Computed values

CaY$_{2}$ZrAs$_{4}$ in P2/m, No. 10, La$_{Ca}$ center, 1 of 4 replaced / HSE06 / substitution energy E$_{sub}$ -1.05 eV
TiWCo$_{3}$Al$_{3}$ in P$\bar{4}$m2, No. 115, W$_{Co}^{0}$ center (next to 4 Al, 4 Co and 4 W), simulation box of 32 atoms / r²SCAN+rVV10 / mean density of states in a window of roughly ±0.4 eV centred on E$_{F}$ 0.573 states/eV per atom / spin polarization near E$_{F}$ -26.38 % / total spin magnetic moment of the cell 21.16 μB / maximum local spin moment 1.821 μB
SnGe$_{10}$Si in P3m1, No. 156, Si$_{Sn}^{0}$ center, 48-site supercell, all Δμ = 0 relative to the elemental phases / PET-OMAD-S (machine-learned potential) / E$_{form}$ -0.23 eV
In$_{4}$P$_{3}$Sb in P1, No. 1 / r²SCAN / calculated gap between the highest occupied and lowest unoccupied levels 0.177 eV